{"compound": "the gas-phase reaction SiH3Me → SiH2 + CH4", "method": "transition-state theory on PBE0-D3(BJ)", "remark": "not checked against measurements", "lg(k∞/s⁻¹) at T = 200 °C": -18.0, "lg(k∞/s⁻¹) at T = 300 °C": -12.4, "lg(k∞/s⁻¹) at T = 400 °C": -8.5}